crystal & case & functional & remark & result \\
\hline
an isolated pair of neutral V and Ge atoms & lowest electronic state found, relative to the separate atoms & scalar-relativistic LDA & not checked against measurements & interaction energy ΔE_int at 0.6 Å 662.7 eV; interaction energy ΔE_int at 0.7 Å 392.5 eV; interaction energy ΔE_int at 0.8 Å 245.4 eV; interaction energy ΔE_int at 0.9 Å 154.8 eV; interaction energy ΔE_int at 1 Å 96.95 eV; interaction energy ΔE_int at 1.1 Å 60.20 eV \\
neutral H atom interacting with a neutral As atom in vacuum & lowest electronic state found, relative to the separated-atom limit & scalar-relativistic r2SCAN & not checked against measurements & interaction energy ΔE_int at 0.6 Å 45.67 eV; interaction energy ΔE_int at 0.7 Å 26.75 eV; interaction energy ΔE_int at 0.8 Å 15.00 eV; interaction energy ΔE_int at 0.9 Å 7.638 eV; interaction energy ΔE_int at 1 Å 3.062 eV; interaction energy ΔE_int at 1.1 Å 0.259 eV \\
neutral F atom interacting with a neutral Cl atom in vacuum & lowest electronic state found, relative to the separated-atom limit & scalar-relativistic LDA & not checked against measurements & interaction energy ΔE_int at 0.35 Å 999.2 eV; interaction energy ΔE_int at 0.4 Å 722.2 eV; interaction energy ΔE_int at 0.45 Å 541.7 eV; interaction energy ΔE_int at 0.5 Å 416.5 eV; interaction energy ΔE_int at 0.6 Å 239.9 eV; interaction energy ΔE_int at 0.7 Å 131.5 eV \\
neutral S atom interacting with a neutral V atom in vacuum & lowest electronic state found, relative to the separated-atom limit & scalar-relativistic CCSD(T) & not checked against measurements & interaction energy ΔE_int at 0.5 Å 793.3 eV; interaction energy ΔE_int at 0.6 Å 472.1 eV; interaction energy ΔE_int at 0.7 Å 296.0 eV; interaction energy ΔE_int at 0.8 Å 180.3 eV; interaction energy ΔE_int at 0.9 Å 108.0 eV; interaction energy ΔE_int at 1 Å 66.24 eV \\